DFT results

Ga₂Al₅P₄Bi₃ [R3m] / optB86b-vdW / electronic density of states near the Fermi level (within about 0.4 eV): 0.127 states/eV per atom
In₉Al₃O₂ [P3̄m1] / DFT-PBEsol / electronic density of states near the Fermi level (within about 0.4 eV): 0.392 states/eV per atom
Ni5Al6 [Immm], +2% biaxial strain in the (001) plane / DFT-PBEsol / electronic density of states near the Fermi level (within about 0.4 eV): 0.403 states/eV per atom / strain energy: 9.219 meV atom⁻¹ / average in-plane stress (tensile positive): 5.679 GPa
cubic quadruple perovskite SrMn₇O₁₂ / DFT (LDA) / electronic density of states near the Fermi level (within about 0.4 eV): 0.381 states/eV per atom / spin polarization P close to the Fermi level: -4.26 % / maximum site-projected spin moment: 3.773 Bohr magnetons
IrAlO₄ [I4₁md], external pressure of 2.5 GPa / DFT-r2SCAN / electronic density of states near the Fermi level (within about 0.4 eV): 0.299 states/eV per atom
NbVB2 [Amm2] / DFT-PBEsol / electronic density of states near the Fermi level (within about 0.4 eV): 0.297 states/eV per atom
LuVO₃ perovskite / DFT-PBEsol / electronic density of states near the Fermi level (within about 0.4 eV): 0.477 states/eV per atom / spin polarization P close to the Fermi level: 98.47 % / maximum site-projected spin moment: 1.780 Bohr magnetons; vs measured: ordered moment 1.18 μB (distorted perovskite, for V, 4.2 K, neutron diffraction)
Ag₃BiSe₄ [Fmm2] / DFT-HSE06 / electronic density of states near the Fermi level (within about 0.4 eV): 0.298 states/eV per atom